Simulation summary

Calculations on the initial uptake of (cyclopentadienyl)tris(dimethylamido)hafnium after the inhibitor hexafluoroacetylacetone (enol) (100 Pa; a full layer wherever it stays) on bare W(110) versus amorphous SiO2 with 4.1 OH per nm² (precursor at 10 Pa) with transition-state theory on optB88-vdW//r²SCAN+rVV10 (no better than guessing on published processes) (remark: r2SCAN+rVV10 missed its lab check on sticking probabilities; first steps on ideal surfaces, not a film's selectivity; one patch of a glass that a learned potential made; the slab has a lower form; this approach missed its lab check on selectivity; uptake on W(110) is rough) yield a log10 of the ratio of the uptake rate on W(110) to that on SiO2 at 150 °C of -3.1, a log10 of the ratio of the uptake rate on W(110) to that on SiO2 at 250 °C of -4.6 and a log10 of the ratio of the uptake rate on W(110) to that on SiO2 at 350 °C of -5.6.